InBPSb [P2221]; DFT (r2SCAN); volume 21.4 Å³ per atom